{"compound": "amorphous Ga-Zn oxide (Ga:Zn = 2:1)", "system": "Ga atom (bonded to 5 O at 1.85 to 1.98 Å), defect-free, quenched sample 5", "method": "HSE06 on r²SCAN geometries", "remark": "such values missed their lab check; a learned potential made the glass", "NQCC C_Q for Ga-71 [MHz]": 29.1}
{"compound": "a-InGaO (In:Ga = 1:5)", "system": "Ga atom (bonded to 4 O; to 5 O without the defect; 3.89 Å from the defect) at an O vacancy holding two H (charge 0; as two H on metals; the missing O was bonded to 3 Ga; nearest metals Ga at 2.0 Å, Ga at 2.1 Å, Ga at 2.5 Å, Ga at 3.4 Å and In at 3.5 Å)", "method": "r2SCAN meta-GGA", "remark": "such values missed their lab check; a learned potential made the glass", "NQCC C_Q for Ga-71 [MHz]": 27.9, "EFG asymmetry parameter η": 0.35}
{"compound": "a-In–Ga–Zn–O with cation ratio In:Ga:Zn = 3:2:1", "system": "Ga atom (bonded to 4 O; 3.73 Å from the defect) at an O vacancy (charge +2; the missing O was bonded to 1 In and 2 Ga; nearest metals Ga at 1.9 Å, Ga at 2.1 Å, In at 2.1 Å, In at 3.3 Å and Ga at 3.5 Å)", "method": "r2SCAN meta-GGA", "remark": "such values missed their lab check; a learned potential made the glass; includes a lasting rearrangement of the glass", "NQCC C_Q for Ga-71 [MHz]": -33.4, "EFG asymmetry parameter η": 0.29}
{"compound": "a-GaZnO (Ga:Zn = 1:1)", "system": "Ga atom (bonded to 4 O; 3.22 Å from the defect) at interstitial H (charge -1; as H on metal; nearest metals Zn at 1.7 Å, Zn at 1.7 Å, Zn at 2.8 Å, Zn at 3.1 Å and Ga at 3.2 Å)", "method": "r2SCAN meta-GGA", "remark": "such values missed their lab check; a learned potential made the glass; usually not the lowest form at this charge; the sign means little, as η is near 1", "NQCC C_Q for Ga-71 [MHz]": -15.7, "EFG asymmetry parameter η": 0.94}
{"compound": "a-InGaO (In:Ga = 1:1)", "system": "Ga atom (with a share of the trapped electrons; neighbours O at 1.87, 1.97 and 2.04 Å; nearest metal Ga at 2.54 Å; 3.99 Å from the defect) at an O vacancy holding one H (charge -1; as H on metal; the missing O was bonded to 2 In and 2 Ga; nearest metals Ga at 1.9 Å, In at 2.1 Å, In at 2.2 Å, Ga at 2.3 Å and Ga at 3.6 Å)", "method": "HSE06 on r²SCAN geometries", "remark": "such values missed their lab check; a learned potential made the glass; metals trap two of the electrons, and in HSE06 such forms are almost never as stable as charge +1", "NQCC C_Q for Ga-71 [MHz]": -31.0, "EFG asymmetry parameter η": 0.81}
{"compound": "a-Ga2O3", "system": "Ga atom (bonded to 5 O; 3.88 Å from the defect) at an O vacancy holding two H (charge +2; as one H on metal and a hydroxyl; the missing O was bonded to 3 Ga; nearest metals Ga at 1.8 Å, Ga at 1.8 Å, Ga at 2.3 Å, Ga at 2.9 Å and Ga at 3.3 Å)", "method": "r2SCAN meta-GGA", "remark": "such values missed their lab check; a learned potential made the glass", "NQCC C_Q for Ga-71 [MHz]": -31.0, "EFG asymmetry parameter η": 0.21}
{"compound": "a-InGaO (In:Ga = 2:1)", "system": "Ga atom (bonded to 5 O; 3.49 Å from the defect) at an O vacancy holding one H (charge +1; as H on metal; the missing O was bonded to 2 In and 1 Ga; nearest metals Ga at 1.9 Å, In at 2.3 Å, In at 2.6 Å, In at 3.2 Å and In at 3.4 Å)", "method": "r2SCAN meta-GGA", "remark": "such values missed their lab check; a learned potential made the glass", "NQCC C_Q for Ga-71 [MHz]": -9.7, "EFG asymmetry parameter η": 0.62}
{"compound": "amorphous In-Ga oxide (In:Ga = 1:2)", "system": "Ga atom (bonded to 4 O and 1 H; to 4 O without the defect; 1.89 Å from the defect) at interstitial H (charge -1; as H on metal; nearest metals In at 1.8 Å, Ga at 1.9 Å, Ga at 2.6 Å, In at 2.7 Å and Ga at 3.2 Å)", "method": "r2SCAN meta-GGA", "remark": "such values missed their lab check; a learned potential made the glass; usually not the lowest form at this charge", "NQCC C_Q for Ga-71 [MHz]": 20.5, "EFG asymmetry parameter η": 0.69}